Within PET-OMAD-S (machine-learned potential), GeSiC in P3m1, No. 156 is found to have a formation energy of 0.33 eV/atom. Within DFT (LDA), SnMoSSe$_3$ in P3m1, No. 156 is found to have a formation energy of -0.35 eV/atom. InAs$_2$AlN$_4$ in P3m1, No. 156 was studied in PET-OMAD-S (machine-learned potential), where its formation energy equals 0.19 eV/atom. Within DFT-r2SCAN, PtCo$_7$Ge$_7$Si in Cm, No. 8 is found to have a formation energy of -0.15 eV/atom. InBAsSb in R3m was studied in DFT-PBEsol, where its formation energy equals 0.14 eV/atom. AlB$_3$N$_3$P in P3m1, No. 156 was studied in r2SCAN+D3(BJ) (remark: doubtful), where its formation energy equals -0.25 eV/atom. CaB$_{12}$Si in P4/mmm, No. 123 was studied in SevenNet-l3i5 (machine-learned potential), where its formation energy equals 0.02 eV/atom. Within DFT (LDA), InGa3AlAs5 in R3m (remark: doubtful: it includes the strain energy of another functional's geometry) is found to have a formation energy of -0.31 eV/atom. Within DFT-PBE, Ga$_2$Al$_3$N$_2$As$_3$ in R3m, No. 160 is found to have a formation energy of -0.27 eV/atom. Within r2SCAN+SOC, K2LiSbI6 in Fm-3m (remark: doubtful: it includes the strain energy of another functional's geometry) is found to have a formation energy of -1.17 eV/atom. ZrTiH$_2$ in Pmmm, No. 47 was studied in DFT-PBEsol, where its formation energy equals -0.45 eV/atom. Within DFT (LDA), GePbCSn in P3m1, No. 156 (remark: doubtful: it includes the strain energy of another functional's geometry) is found to have a formation energy of 0.78 eV/atom. Within PET-OMat-S (machine-learned potential), SnCd3Se3Te in Pmmm (remark: doubtful: it includes the strain energy of another functional's geometry) is found to have a formation energy of -0.39 eV/atom. TaVN in P3m1 was studied in PET-OMAD-S (machine-learned potential), where its formation energy equals -0.98 eV/atom. Within DFT-r2SCAN, C$_2$GeSi in C2/m, No. 12 is found to have a formation energy of 0.51 eV/atom. Co$_5$Ga$_3$Al$_2$ in R$\bar{3}$m, No. 166 was studied in DFT-r2SCAN (remark: doubtful: it includes the strain energy of another functional's geometry), where its formation energy equals -0.32 eV/atom.